With r2SCAN meta-GGA, we obtain for lanthanum tungsten carbide (La2W2C3) (C2/m) a mean distance between the tungsten site and the 4 closest atoms of 2.073 Å.